Calculated properties

[PET-OMAD-S (machine-learned potential)] Ga4PAs2Sb in #156, V_Ga⁰ (next to 1 As and 3 Sb), 32-atom simulation cell, with respect to the elemental phases: formation energy = 1.43 eV
[PET-OMAD-S (machine-learned potential)] Re7B3 in #186, Re_i⁰, B-rich environment, 40 atoms per supercell: formation energy = 8.19 eV
[DFT-PBEsol] PdPt5GeSi5 in #99, V_Si⁰ (site 3 of 5), 48-atom simulation cell, with respect to the elemental phases: formation energy = 0.87 eV
[MACE-MPA-0 (machine-learned potential)] GaAlO3 in #8, V_Ga⁰ (6-fold site), 30-atom simulation cell, with respect to the elemental phases: formation energy = 9.55 eV
[DFT (LDA)] half-Heusler yttrium platinum bismuthide, V_Bi⁰, 24-atom simulation cell, with respect to the elemental phases (remark: doubtful: it includes the strain energy of another functional's geometry): formation energy = 3.69 eV
[PBEsol+D3] BeSO4 in I-4, neutral Be interstitial, 30-atom cell, from the pure elements (remark: doubtful: it includes the strain energy of another functional's geometry): formation energy = -0.11 eV
[DFT-PBE] Hf3InN4 in Pm-3m, neutral Hf-on-In antisite, 32-atom cell, from the pure elements: formation energy = -4.57 eV
[PET-OMat-S (machine-learned potential)] Sn2Si3GeN8 in #6, V_N⁰ (site 3 of 8), 28-atom simulation cell, with respect to the elemental phases: formation energy = 2.97 eV
[DFT-PBE] GaAl3N4 in #8, Li_i⁰, 32-atom simulation cell, with respect to the elemental phases: formation energy = 3.25 eV
[DFT-PBEsol] AgBiMo2O8 in #82, Cu_i⁰, 24-atom simulation cell, with respect to the elemental phases: formation energy = 2.36 eV
[PET-OMat-S (machine-learned potential)] MgTaNbO6 in P42nm, neutral Ta vacancy, 36-atom cell, from the pure elements: formation energy = 17.04 eV
[DFT-r2SCAN] SnGe7 in #215, V_Sn⁰, Ge-rich environment, 32 atoms per supercell (remark: doubtful: it includes the strain energy of another functional's geometry): formation energy = 3.60 eV